First-principles data

Compound; Case; Method; Remark; Result
TiN(111) fully covered by NH groups sitting where the next N atoms would be; reaction N-H* + HfCl4 → N-HfCl3* + HCl, 0.93 nm² cell; rev-vdW-DF2//r2SCAN+rVV10; not checked against measurements; "adsorbed-product state energy with respect to the isolated reactants -1.44 eV; ΔE_rxn (separated reactants → separated products) -1.04 eV; desorption energy E_des of the gas-phase product 0.40 eV"
SiO2 in the amorphous state; reaction Si-O + HBr → Si-Br + H-O of one molecule with one Si-O bond, lowest found in a search over such bonds; r2SCAN on r2SCAN+rVV10 geometries; "the same calculation in r2SCAN+rVV10 missed its lab check on reaction energies; a learned potential made the glass"; ΔE_rxn (vs. free molecule + empty glass, negative = favourable) -0.01 eV
W (110), bare; "reaction EtSH → C2H5S* + H* (by C-H scission; EtSH = ethanethiol), 1.13 nm² cell"; rev-vdW-DF2//r2SCAN+rVV10; not checked against measurements; adsorbed-product state energy with respect to the isolated reactants -2.02 eV
loss of a C atom from CH3C(C)O* to the Ru(0001) surface, leaving CH3CO* + C*; -; rev-vdW-DF2; not checked against measurements; reaction energy at infinite separation of the adsorbed species -0.09 eV
dissociation of cyclo[CH(SiH3)CHCHCHCH]* into cyclo[CH(SiH2)CHCHCHCH]* and H* on the Si-terminated PtSi(011) surface (axes b < a < c); -; rev-vdW-DF2; not checked against measurements; reaction energy at infinite separation of the adsorbed species -0.92 eV
reaction OH* → H* + O* on N-terminated ε-TaN(10-11); -; optB88-vdW//rev-vdW-DF2; not checked against measurements; reaction energy at infinite separation of the adsorbed species -1.15 eV
amorphous Si2N2O slab bearing NH2 (1.7 nm⁻²), OH (3.4 nm⁻²) and NH (3.4 nm⁻²); "reaction Hf(NMe2)4 → HfC8H24N4(H)* (in which the surface's O-H bond parts, with what it took from the surface in brackets; Hf(NMe2)4 = tetrakis(dimethylamido)hafnium), 1.18 nm² cell"; HSE06-D3(BJ)//r2SCAN+rVV10; "not checked against measurements; its edge-sharing tetrahedra may be unusually reactive; one patch of a glass that a learned potential made; the slab has a lower form"; adsorbed-product state energy with respect to the isolated reactants -1.68 eV
dissociation of SiCl3N(C(CH3)(NCH(CH3)2))(CH(CH3)2)* into iPr-amd* and SiCl3* on Si-terminated NiSi2(111); iPr-amd: N,N'-diisopropylacetamidinate; rev-vdW-DF2; "not checked against measurements; a lower, chelated state may have been missed"; reaction energy at infinite separation of the adsorbed species -1.31 eV